DFT results

Calculations on Ti3SeCl7 in P3 with r2SCAN+U+rVV10 yield a gap slope with pressure of -49.7 meV/GPa, a theoretical gap slope with log volume of 0.89 eV, a theoretical least direct gap slope with log volume of 0.59 eV, a log moment slope with log volume of 0.01 and a hydrostatic bulk modulus of 17.8 GPa.

Calculations on ScAl(BO3)2 in R-3, no. 148 with r²SCAN yield a gap slope with pressure of 23.5 meV/GPa, a theoretical gap slope with log volume of -4.55 eV, a theoretical least direct gap slope with log volume of -5.75 eV and a hydrostatic bulk modulus of 194 GPa.

Calculations on RbMgAsO4·6H2O in Pmn21, no. 31 with r2SCAN+rVV10 yield a gap slope with pressure of 104 meV/GPa, a theoretical gap slope with log volume of -4.15 eV, a theoretical least direct gap slope with log volume of -5.24 eV and a hydrostatic bulk modulus of 39.8 GPa.

Calculations on bonshtedtite (sodium iron carbonophosphate) with r2SCAN+U yield a gap slope with pressure of 27.4 meV/GPa, a theoretical gap slope with log volume of -1.92 eV, a theoretical least direct gap slope with log volume of -1.92 eV, a log moment slope with log volume of 0.01 and a hydrostatic bulk modulus of 69.9 GPa.

Calculations on SmPS in Pnma, no. 62 with r²SCAN (remark: 4f levels left out) yield a gap slope with pressure of 19.3 meV/GPa, a theoretical gap slope with log volume of -1.61 eV, a theoretical least direct gap slope with log volume of 1.23 eV and a hydrostatic bulk modulus of 83.4 GPa.

Calculations on Hf2Ni2GaSb in I-42d, no. 122 with r²SCAN yield a gap slope with pressure of 6.6 meV/GPa, a theoretical gap slope with log volume of -0.94 eV, a theoretical least direct gap slope with log volume of -0.94 eV and a hydrostatic bulk modulus of 143 GPa.

Calculations on K2CdO2 in Pbcn with r²SCAN yield a gap slope with pressure of 52.9 meV/GPa, a theoretical gap slope with log volume of -2.43 eV, a theoretical least direct gap slope with log volume of -2.69 eV and a hydrostatic bulk modulus of 46.0 GPa.

Calculations on Ba3SrCa2Te6 in C2/m, no. 12 with r2SCAN+rVV10 yield a gap slope with pressure of -67.7 meV/GPa, a theoretical gap slope with log volume of 2.42 eV, a theoretical least direct gap slope with log volume of 2.20 eV and a hydrostatic bulk modulus of 35.7 GPa.

With r²SCAN, we obtain for Ta3N5 in Cmcm a gap slope with pressure of -0.3 meV/GPa, a theoretical gap slope with log volume of 0.07 eV, a theoretical least direct gap slope with log volume of -0.63 eV and a hydrostatic bulk modulus of 259 GPa.

With r2SCAN+rVV10, we obtain for ZnAl2Te2Se2 in P1, no. 1 a gap slope with pressure of 87.9 meV/GPa, a theoretical gap slope with log volume of -3.61 eV, a theoretical least direct gap slope with log volume of -3.64 eV and a hydrostatic bulk modulus of 41.1 GPa.

Calculations on Sc2V2O7 in P-1, no. 2 with r2SCAN+U yield a gap slope with pressure of -4.3 meV/GPa, a theoretical gap slope with log volume of 0.65 eV, a log moment slope with log volume of 0.29 and a hydrostatic bulk modulus of 150 GPa.

Calculations on C14H6CaCuN2O8 in P21/c with r2SCAN+rVV10 yield a gap slope with pressure of 2.0 meV/GPa, a theoretical gap slope with log volume of -0.05 eV, a theoretical least direct gap slope with log volume of 1.82 eV and a hydrostatic bulk modulus of 23.5 GPa.

With r²SCAN, we obtain for BaAgRhF6 in P312, no. 149 a gap slope with pressure of 16.0 meV/GPa, a theoretical gap slope with log volume of -0.80 eV, a theoretical least direct gap slope with log volume of -0.66 eV and a hydrostatic bulk modulus of 50.0 GPa.

Calculations on Na3OsO5 in P3121, no. 152 with r²SCAN yield a gap slope with pressure of -2.9 meV/GPa, a theoretical gap slope with log volume of 0.15 eV, a theoretical least direct gap slope with log volume of 0.15 eV, a log moment slope with log volume of 0.08 and a hydrostatic bulk modulus of 50.2 GPa.

With r2SCAN+U, we obtain for Y2Mo2O7 in I41/a a gap slope with pressure of -10.2 meV/GPa, a theoretical gap slope with log volume of 2.00 eV, a theoretical least direct gap slope with log volume of 1.22 eV, a log moment slope with log volume of 0.15 and a hydrostatic bulk modulus of 195 GPa.

With r²SCAN, we obtain for YAlO3 (yttrium orthoaluminate) in Imma, no. 74 a gap slope with pressure of 2.2 meV/GPa, a theoretical gap slope with log volume of -0.45 eV, a theoretical least direct gap slope with log volume of -0.45 eV and a hydrostatic bulk modulus of 205 GPa. When YAlO3 (Pnma) is measured, the bulk modulus is 200.4 GPa.

Calculations on Li-aegirine (LiFeSi2O6) in C2/c, no. 15 with r2SCAN+U yield a gap slope with pressure of -3.7 meV/GPa, a theoretical gap slope with log volume of 0.43 eV, a theoretical least direct gap slope with log volume of -0.35 eV, a log moment slope with log volume of 0.03 and a hydrostatic bulk modulus of 116 GPa.

Calculations on TiH2Cl3 in P63/mmc, no. 194 with r2SCAN+U+rVV10 yield a gap slope with pressure of -38.5 meV/GPa, a theoretical gap slope with log volume of 0.39 eV, a theoretical least direct gap slope with log volume of 0.39 eV, a log moment slope with log volume of 0.23 and a hydrostatic bulk modulus of 10.0 GPa.

With r²SCAN, we obtain for CuCo2FeCr8S16 in R3m a gap slope with pressure of -18.8 meV/GPa, a theoretical gap slope with log volume of 1.75 eV, a theoretical least direct gap slope with log volume of 0.96 eV, a log moment slope with log volume of 0.52 and a hydrostatic bulk modulus of 93.5 GPa.

With r2SCAN+rVV10, we obtain for C12H12N2O4 in P-1, no. 2 a gap slope with pressure of -150 meV/GPa, a theoretical gap slope with log volume of 2.18 eV, a theoretical least direct gap slope with log volume of 2.35 eV and a hydrostatic bulk modulus of 14.5 GPa.

With r²SCAN, we obtain for Mg2ScNbN4 in P2/m a gap slope with pressure of -5.9 meV/GPa, a theoretical gap slope with log volume of 1.16 eV, a theoretical least direct gap slope with log volume of 1.16 eV and a hydrostatic bulk modulus of 197 GPa.

Calculations on La2Ga4O9 in Pbam, no. 55 with r²SCAN yield a gap slope with pressure of 53.3 meV/GPa, a theoretical gap slope with log volume of -6.33 eV, a theoretical least direct gap slope with log volume of -6.56 eV and a hydrostatic bulk modulus of 119 GPa.

Calculations on Sr3TeO6 (strontium orthotellurate) in P21/c, no. 14 with r²SCAN yield a gap slope with pressure of 68.8 meV/GPa, a theoretical gap slope with log volume of -7.75 eV, a theoretical least direct gap slope with log volume of -7.95 eV and a hydrostatic bulk modulus of 113 GPa.

With r2SCAN+U, we obtain for LaMnAl11O19 in P63mc, no. 186 a gap slope with pressure of 14.3 meV/GPa, a theoretical gap slope with log volume of -2.91 eV, a theoretical least direct gap slope with log volume of -2.91 eV, a log moment slope with log volume of 0.02 and a hydrostatic bulk modulus of 204 GPa.

Calculations on BaBi2Nb2O9 in I4/mmm with r²SCAN yield a gap slope with pressure of 13.7 meV/GPa, a theoretical gap slope with log volume of -1.68 eV, a theoretical least direct gap slope with log volume of -1.72 eV and a hydrostatic bulk modulus of 123 GPa.

With r²SCAN, we obtain for LiZnF3 in R3c a gap slope with pressure of 37.5 meV/GPa, a theoretical gap slope with log volume of -3.04 eV, a theoretical least direct gap slope with log volume of -3.04 eV and a hydrostatic bulk modulus of 81.1 GPa.

Calculations on La2TiPdAs2O2 in P-4m2, no. 115 with r²SCAN yield a gap slope with pressure of 3.9 meV/GPa, a theoretical gap slope with log volume of -0.33 eV, a theoretical least direct gap slope with log volume of 0.54 eV and a hydrostatic bulk modulus of 84.8 GPa.

Calculations on C9H18S2Te in P21, no. 4 with r2SCAN+rVV10 yield a gap slope with pressure of -35.7 meV/GPa, a theoretical gap slope with log volume of 0.42 eV, a theoretical least direct gap slope with log volume of 0.33 eV and a hydrostatic bulk modulus of 11.9 GPa.

With r2SCAN+rVV10, we obtain for TlCdCl3 in Pnma a gap slope with pressure of -41.6 meV/GPa, a theoretical gap slope with log volume of 1.23 eV, a theoretical least direct gap slope with log volume of 2.41 eV and a hydrostatic bulk modulus of 29.6 GPa.

With r²SCAN, we obtain for ordered Hf0.5Ti0.5IrSb in Pm, no. 6 a gap slope with pressure of 5.8 meV/GPa, a theoretical gap slope with log volume of -0.98 eV, a theoretical least direct gap slope with log volume of -0.99 eV and a hydrostatic bulk modulus of 170 GPa.

With r²SCAN, we obtain for Sr2Cu2S3 in C2/m a gap slope with pressure of -83.6 meV/GPa, a theoretical gap slope with log volume of 2.68 eV, a theoretical least direct gap slope with log volume of -1.26 eV and a hydrostatic bulk modulus of 32.1 GPa.

With r2SCAN+U, we obtain for Ba5Fe3F19 in I4/m, no. 87 a gap slope with pressure of -74.5 meV/GPa, a theoretical gap slope with log volume of 3.99 eV, a theoretical least direct gap slope with log volume of 4.01 eV, a log moment slope with log volume of 0.01 and a hydrostatic bulk modulus of 53.5 GPa.